DFT results

| Formula | Symmetry | Functional | Bulk modulus [GPa] |
|---|---|---|---|
| monoclinic Ga2MgS2Te2 | C2, No. 5 | PET-OMAD-S+D3(BJ) (machine-learned potential) | 39 |
| TiGe3N4O2 | P1 | PBEsol | 74 |
| Sr2IrCu | R3m | r2SCAN | 30 |
| cubic PbCoFeTa | F-43m, No. 216 | PBEsol | 197 |
| monoclinic Ga2Sc2InYN6 | Cm, No. 8 | PET-OMat-S (machine-learned potential) | 90 |
| trigonal ZnBaOTe | P3m1, No. 156 | PBEsol | 48 |
| rhombohedral Al7NP3As3 | R3m, No. 160 | PET-OMat-S+D3(BJ) (machine-learned potential) | 85 |
| Sn5GeSe6 | C2/m | PBEsol | 57 |
| trigonal Pb2AlYMg | P3m1, No. 156 | PET-OMat-S (machine-learned potential) | 47 |
| orthorhombic ZnIrY | Cmcm, No. 63 | PBEsol | 130 |
| tetragonal AgCuZr4 | P4/mmm, No. 123 | PBEsol | 115 |
| TaCu2Al3 | P4/mmm | PET-OMat-S (machine-learned potential) | 131 |